Formula  Space group  System  Functional  Remark  Workfunction [eV]  experiment
CrW2  -  (101) slab, thickness ≈ 12 Å, indexed as {310} in the underlying cubic cell  rMS-RPBEl  -  3.62  -
NbZr3C2N2(11-20) surface  R-3m  slab thickness = 8.1 Å  BEEF-vdW  -  3.29  -
LuB12  Fm-3m  (001) surface, 3.7 Å film  rev-vdW-DF2  -  6.07  LuB12 (phase not stated): work function 4.3 eV (compact sample, effective value at 1900 K, thermionic emission)
Co2AgSn4  R-3m  (10-11) surface, 7.1 Å film  DFT-HSE06  -  4.35  -
C14 HfFe2  P63/mmc  (10-10) surface, 4.2 Å film  DFT-r2SCAN  -  3.72  -
Zn2InAl2  -  (100) film, about 10 Å thick (on the ordered crystal's own axes)  AM05  -  4.14  -
Fe3Al4  I4/mmm  (100) surface, 5.9 Å film  DFT-r2SCAN  doubtful  4.12  -
AuNb2(1 0 0) surface  P4/nmm  slab thickness = 6.7 Å  DFT-PBEsol  -  3.89  -
In2Zn2S5  -  2D slab  DFT-PBEsol  doubtful  7.04  -
HfTaNb2S8  C2/m  sheet, 1 layer  MS0  -  5.58  -
Rb3O4F  I4/mmm  (100) surface, 4.0 Å film  DFT-PBEsol  -  3.57  -
Sc4AsSe4(1 1 0) surface  I4/m  slab thickness = 6.0 Å  DFT-PBEsol  -  3.85  -
Ag4AuPd(1 0 0) surface  C2/m  slab thickness = 8.5 Å  r2SCAN+SOC  -  4.08  -
CuGeO3  -  Li substituting for Cu in a sheet, 1 in 6  optPBE-vdW  -  6.73  -
manganese aluminum(1 0 1) surface  P4/mmm  slab thickness = 6.4 Å  DFT-r2SCAN  -  4.74  -
CoW(10-10) surface  P63/mmc  slab thickness = 12.4 Å  DFT-PBEsol  -  4.85  -